Computed values

According to PBEsol ΔSCF on r2SCAN+rVV10 geometries, a surface Zr atom (bonded to 6 O, and to N of the adsorbate; 1.3 Å below the adsorbate-free surface's top heavy atom) beside intact adsorbed NMe3 on bare m-ZrO₂(-111) surface (0.75 nm⁻² coverage) (remark: its lab check passed, but had no case like this; its calibration, in a metal, may not carry over; less sure for a transition metal in a compound) has an EB(Zr 3d5/2) (adsorbate-free surface E_vac = 0, calibrated to one experimental line) of 186.39 eV.